Calculated properties

compound, symmetry, system, functional, remark, surface energy σ [J/m²]
SrPdAgSi2 (100) surface, #119, t_film = 4.3 Å, HSE, doubtful: it includes the strain energy of another functional's geometry, 0.90
K4InBr5 (001) surface, #87, t_film = 13.1 Å, MACE-MPA-0 (machine-learned potential), -, 0.09
Mg4ZnSe5 (100) surface, #119, t_film = 6.2 Å, r²SCAN, -, 0.54
AgInTiS3, Cmcm, "(010) surface, 15.1 Å film", PET-MAD-S 1.6 (machine-learned potential), -, 0.45
La3Au4Sn2, C2/m, "(010) surface, 9.4 Å film", GGA-PBEsol, -, 1.16
CaV2O6 (001) surface, #15, t_film = 11.1 Å, CHGNet 0.3.0 (machine-learned potential), -, 0.40
MnFeAl (100) surface, #129, t_film = 5.6 Å, GGA-PBEsol, -, 2.72
alpha-Na2UO4 (100) surface, -, t_film = 14.2 Å, MS0, doubtful: it includes the strain energy of another functional's geometry, 0.55
Rb2TeO2F4 (101) surface, #87, t_film = 5.1 Å, SevenNet-l3i5 (machine-learned potential), doubtful, 0.11
InTeS, P21/c, "(010) surface, 10.4 Å film", HSE, doubtful: it includes the strain energy of another functional's geometry, 0.16
SrMgAg (100) surface, #129, t_film = 9.1 Å, GGA-PBEsol, -, 0.66
CaPb2Te3 (11-20) surface, #164, t_film = 11.3 Å, HSE, -, 0.45
Sr3Pd2Sn3 (010) surface, #12, t_film = 7.0 Å, PET-MAD-S 1.6 (machine-learned potential), -, 1.04
MgNi2H3 (110) surface, #64, t_film = 6.0 Å, PET-OMat-S (machine-learned potential), -, 0.91
NbMoAl6, C2/m, "(010) surface, 7.7 Å film", r²SCAN, -, 1.97
Cs2TlCl5, I4mm, "(100) surface, 19.3 Å film", PET-OMAD-S+D3(BJ) (machine-learned potential), -, 0.21
Ta2RuPt (001) surface, #12, t_film = 14.5 Å, AM05, doubtful: it includes the strain energy of another functional's geometry, 2.70
KTlCl2 (110) surface, #225, t_film = 8.0 Å, GGA-PBEsol, -, 0.19
YLuO3 (0001) surface, #148, t_film = 14.9 Å, MACE-MPA-0 (machine-learned potential), -, 1.39
TiNb (110) surface, #129, t_film = 9.2 Å, PET-OMat-S (machine-learned potential), -, 1.66
CoPd4Ni3, P3m1, "(11-20) surface, 6.6 Å film", PET-OMat-S (machine-learned potential), -, 1.64
PdAuCu3 (001) surface, #15, t_film = 8.7 Å, GGA-PBEsol, -, 1.46
V2CSn MAX phase, P63/mmc, "(11-20) surface, 4.6 Å film", rev-vdW-DF2, doubtful: it includes the strain energy of another functional's geometry, 2.18
Ru3Co2 (10-10) surface, #164, t_film = 4.6 Å, MACE-MPA-0 (machine-learned potential), -, 2.32
U2N2Te, I4/mmm, "(101) surface, 7.3 Å film", MACE-MPA-0 (machine-learned potential), -, 1.08
Cd4S3Te (010) surface, #8, t_film = 4.2 Å, BLYP, doubtful: it includes the strain energy of another functional's geometry, 0.15
Ti2Ir, I4/mmm, "(100) surface, 7.6 Å film", mBEEF, doubtful: it includes the strain energy of another functional's geometry, 2.83
Mn2AsSb (11-20) surface, #187, t_film = 5.6 Å, GGA-PBEsol, -, 1.29
CaMgSi2P4 (100) surface, #82, t_film = 15.8 Å, optB88-vdW, doubtful: it includes the strain energy of another functional's geometry, 0.98
HfNi2B2 (100) surface, #139, t_film = 10.2 Å, HSE, doubtful: it includes the strain energy of another functional's geometry, 3.26
Pb4CdS3Se2 (100) surface, #107, t_film = 8.4 Å, PET-MAD-S 1.6 (machine-learned potential), -, 0.24
Au3SnSb2, I4/mmm, "(100) surface, 6.0 Å film", HISS, doubtful: it includes the strain energy of another functional's geometry, 0.59